Crystal	Case	Theory	Combined contribution of all aluminum atoms to the net spin magnetisation [electrons]	Combined contribution of all calcium atoms to the net spin magnetisation [electrons]	Combined contribution of all copper atoms to the net spin magnetisation [electrons]	Combined contribution of all oxygen atoms to the net spin magnetisation [electrons]
alpha-Al₂O₃	calcium-copper pair (Ca_Al–Cuᵢ), net charge +2, spin quantum number 1, approx. C1 local symmetry	r2SCAN on HSE06 geometries	-0.01	0.00	0.95	1.06